Computed values

Calculations on Mg incorporated on the Ti sublattice paired with a H interstitial in anatase titania (charge 0, spin 1/2, about Cs symmetry, nucleus: O with 3 Ti at 1.93 to 1.99 Å, 2.71 Å from the atom with the most spin, mean of 2 alike) with DD-PBE0 on HSE06 geometries (remark: this charge is never the stable one) yield a ¹⁷O hyperfine coupling (A_xx + A_yy + A_zz)/3 of -8.65 MHz, an A_dip(¹⁷O) (A∥ = A_iso + 2A_dip) of -7.23 MHz, an electric quadrupole interaction constant eQV_zz/h of O-17 of -1.13 MHz and a Voronoi atomic spin population ρ of 0.042 electrons.

Calculations on Mg incorporated on the Si sublattice paired with a Li interstitial in low quartz (silicon dioxide) (charge +1, spin 1, about C2 symmetry, nucleus: O with 1 Si at 1.68 Å and 1 Mg at 1.96 Å, with the most spin, mean of 2 alike) with r2SCAN on HSE06 geometries (remark: the ground state is unsure; in a test radical the isotropic part was over 25% off the all-electron value) yield a ¹⁷O hyperfine coupling (A_xx + A_yy + A_zz)/3 of -43.7 MHz and an A_dip(¹⁷O) (A∥ = A_iso + 2A_dip) of -58.9 MHz.

Calculations on Ir on Al's site in alpha-Al2O3 (R-3c) (charge -1, spin 1/2, about C1 symmetry, nucleus: O with 3 Al at 1.83 to 2.00 Å and 1 Ir at 2.08 Å, 2.08 Å from the atom with the most spin) with r2SCAN on HSE06 geometries (remark: in a test radical the isotropic part was over 25% off the all-electron value) yield a ¹⁷O hyperfine coupling (A_xx + A_yy + A_zz)/3 of -7.90 MHz and an A_dip(¹⁷O) (A∥ = A_iso + 2A_dip) of -1.75 MHz.

With DD-PBE0 on HSE06 geometries, we obtain for La incorporated on the Hf sublattice paired with a H interstitial in hafnium zirconate (Pc) (polar orthorhombic phase, Hf and Zr in alternate (001) planes, charge -1, spin 1/2, about C1 symmetry, nucleus: O with 1 Hf at 2.10 Å, 2 Zr at 2.12 to 2.20 Å and 1 La at 2.50 Å, 2.2 Å from the atom with the most spin) (remark: this charge is never the stable one) a ¹⁷O hyperfine coupling (A_xx + A_yy + A_zz)/3 of -6.75 MHz, an A_dip(¹⁷O) (A∥ = A_iso + 2A_dip) of -5.40 MHz, an electric quadrupole interaction constant eQV_zz/h of O-17 of 1.94 MHz and a Voronoi atomic spin population ρ of 0.055 electrons.

With DD-PBE0 on HSE06 geometries, we obtain for Nb incorporated on the Hf sublattice paired with Zr incorporated on the Hf sublattice in monoclinic hafnium dioxide (P2_1/c) (charge -1, spin 1, about C1 symmetry, nucleus: O with 3 Hf at 2.12 to 2.23 Å and 1 Nb at 2.22 Å, 2.22 Å from the atom with the most spin) a ¹⁷O hyperfine coupling (A_xx + A_yy + A_zz)/3 of 0.43 MHz, an A_dip(¹⁷O) (A∥ = A_iso + 2A_dip) of -2.17 MHz, an electric quadrupole interaction constant eQV_zz/h of O-17 of -0.81 MHz and a Voronoi atomic spin population ρ of 0.059 electrons.

With DD-PBE0 on HSE06 geometries, we obtain for Al on Ga's site next to Ca on Ga's site in beta-Ga2O3 (C2/m) (charge +1, spin 1, on the Ga site with 6 O at a mean 2.00 Å and the Ga site with 6 O at a mean 2.00 Å, about C1 symmetry, nucleus: O with 1 Ga at 1.92 Å, 1 Al at 1.96 Å and 1 Ca at 2.31 Å, 3.71 Å from the atom with the most spin) a ¹⁷O hyperfine coupling (A_xx + A_yy + A_zz)/3 of -26.3 MHz, an A_dip(¹⁷O) (A∥ = A_iso + 2A_dip) of -63.1 MHz, an electric quadrupole interaction constant eQV_zz/h of O-17 of -14.1 MHz and a Voronoi atomic spin population ρ of 0.844 electrons.

Calculations on Ca incorporated on the Y sublattice paired with Zr incorporated on the Y sublattice in cubic yttrium(III) oxide (Ia-3) (charge +1, spin 1/2, on the Y site with 6 O at a mean 2.28 Å and the Y site with 6 O at a mean 2.28 Å, about C1 symmetry, nucleus: O with 4 Y at 2.22 to 2.37 Å, 2.98 Å from the atom with the most spin) with DD-PBE0 on HSE06 geometries yield a ¹⁷O hyperfine coupling (A_xx + A_yy + A_zz)/3 of -6.99 MHz, an A_dip(¹⁷O) (A∥ = A_iso + 2A_dip) of -6.98 MHz, an electric quadrupole interaction constant eQV_zz/h of O-17 of 1.03 MHz and a Voronoi atomic spin population ρ of 0.038 electrons.

With hybrid DFT (HSE06), we obtain for Li on Zn's site next to interstitial F in InGaZnO4 (P2/m) (Ga and Zn ordered in rows, charge +1, spin 3/2, about C1 symmetry, nucleus: O with 2 Ga at 1.83 to 2.05 Å and 1 Zn at 2.21 Å, with the most spin) a ¹⁷O hyperfine coupling (A_xx + A_yy + A_zz)/3 of -16.2 MHz, an A_dip(¹⁷O) (A∥ = A_iso + 2A_dip) of -34.1 MHz, an electric quadrupole interaction constant eQV_zz/h of O-17 of -9.98 MHz, a η of 0.44, a Voronoi atomic spin population ρ of 0.646 electrons and a PAW-sphere s spin population of the atom of 0.011 electrons.

With PBEsol on HSE06 geometries, we obtain for Al incorporated on the La sublattice paired with N incorporated on the O sublattice in hexagonal lanthanum(III) oxide (P-3m1) (charge 0, spin 1/2, on the O site with 6 La at a mean 2.73 Å, about Cs symmetry, nucleus: O with 1 Al at 1.80 Å and 3 La at 2.55 to 2.66 Å, 3.2 Å from the atom with the most spin, mean of 2 alike) (remark: this charge is never the stable one) a ¹⁷O hyperfine coupling (A_xx + A_yy + A_zz)/3 of -3.68 MHz, an A_dip(¹⁷O) (A∥ = A_iso + 2A_dip) of -3.98 MHz, an electric quadrupole interaction constant eQV_zz/h of O-17 of -1.32 MHz and a Voronoi atomic spin population ρ of 0.026 electrons.

Calculations on Pb on Mg's site in MgO (Fm-3m) (charge +1, spin 1/2, about Oh symmetry, nucleus: O with 5 Mg at 2.02 to 2.16 Å and 1 Pb at 2.24 Å, 2.24 Å from the atom with the most spin, mean of 6 alike) with PBEsol on HSE06 geometries yield a ¹⁷O hyperfine coupling (A_xx + A_yy + A_zz)/3 of -66.0 MHz, an A_dip(¹⁷O) (A∥ = A_iso + 2A_dip) of -17.1 MHz, an electric quadrupole interaction constant eQV_zz/h of O-17 of -1.66 MHz and a Voronoi atomic spin population ρ of 0.107 electrons.

With DD-PBE0 on HSE06 geometries, we obtain for Ge on Zr's site next to Hf on Zr's site in monoclinic ZrO2 (P21/c) (charge -1, spin 1/2, about C1 symmetry, nucleus: O with 1 Ge at 1.84 Å, 1 Zr at 2.07 Å and 1 Hf at 2.15 Å, 1.84 Å from the atom with the most spin) (remark: this charge is never the stable one) a ¹⁷O hyperfine coupling (A_xx + A_yy + A_zz)/3 of -48.3 MHz, an A_dip(¹⁷O) (A∥ = A_iso + 2A_dip) of -13.4 MHz, an electric quadrupole interaction constant eQV_zz/h of O-17 of -3.83 MHz and a Voronoi atomic spin population ρ of 0.077 electrons.

Calculations on F incorporated on the O sublattice paired with Ti incorporated on the Hf sublattice in hafnium orthosilicate (I4_1/amd) (charge -1, spin 1, about Cs symmetry, nucleus: O with 1 Si at 1.60 Å, 1 Ti at 2.11 Å and 1 Hf at 2.13 Å, 2.11 Å from the atom with the most spin) with r2SCAN on HSE06 geometries (remark: in a test radical the isotropic part was over 25% off the all-electron value) yield a ¹⁷O hyperfine coupling (A_xx + A_yy + A_zz)/3 of 2.62 MHz and an A_dip(¹⁷O) (A∥ = A_iso + 2A_dip) of -0.03 MHz.

With r2SCAN on HSE06 geometries, we obtain for Li incorporated on the Zn sublattice paired with an O vacancy defect in wurtzite zinc(II) oxide (P6_3mc) (charge 0, spin 1/2, about Cs symmetry, nucleus: O with 4 Zn at 1.94 to 1.99 Å, 1.94 Å from the atom with the most spin, mean of 2 alike, the lower in isotropic coupling's size of 2 such) (remark: this charge is never the stable one; in a test radical the isotropic part was over 25% off the all-electron value) a ¹⁷O hyperfine coupling (A_xx + A_yy + A_zz)/3 of -15.6 MHz and an A_dip(¹⁷O) (A∥ = A_iso + 2A_dip) of -3.53 MHz.